First-principles data

Formula, Space group, System, Method, Remark, Result
Na4CdAs2 (sodium cadmium arsenide), No. 166, "(11-20) facet, film thickness 10.2 Å", DFT-HSE06, -, calculated energy gap 1.06 eV
tritin tetroxide, No. 14, "W-for-Sn substitution (6-fold site), on 1 of 12 sublattice sites", rVV10, -, lattice constant a 8.331 angstrom; lattice parameter b 4.916 angstrom; lattice parameter c 5.851 angstrom; mean distance between the dopant and its 6 nearest neighbours 2.005 angstrom; relative variation of the volume per atom -1.133 %
AsGeY2, No. 63, -, r²SCAN-L, doubtful: it includes the strain energy of another functional's geometry, E_form -1.30 eV per atom
Mg3La4Ge (magnesium lanthanum germanide), No. 123, "(110) facet, film thickness 5.6 Å", DFT-HSE06, -, calculated energy gap 0.00 eV
intermetallic Ni3In(100) surface, No. 139, film thickness 7.5 Å, PET-OMat-S (machine-learned potential), -, E_surf 1.63 J m⁻²
MgHgZnTe3 (magnesium mercury zinc telluride), No. 8, "(010) facet, film thickness 8.9 Å", DFT-HSE06, -, CBM depth below vacuum 3.51 eV
Sc3ZnN (scandium zinc nitride), No. 63, "(110) facet, film thickness 12.5 Å", DFT-r2SCAN, -, nearest-neighbor distance averaged over all atoms 2.296 angstrom; extent of the slab's atomic coordinates along the surface normal 11.48 angstrom; separation of the closest pair of atoms 2.050 angstrom
Rb2Se5 (rubidium selenide), No. 12, "(010) facet, film thickness 21.2 Å", WC, -, CBM depth below vacuum 3.80 eV